DFT results

According to HSE06 (partly with r2SCAN force constants) + T-matrix and Boltzmann transport, the Be_{C} defect in 3C-SiC (neutral, 2 unpaired electrons) (remark: the same calculation in r2SCAN missed its lab check; leaves out scattering by the defect's spin or reorientation; may not be converged in the phonon mesh; rough, as it's largely extrapolated to long waves; from a small supercell, whose images affect the defect strongly) has a lattice part of the thermal conductivity at 300 K with 1 × 10²¹ defects per cm³ of 59.9 W/(m K).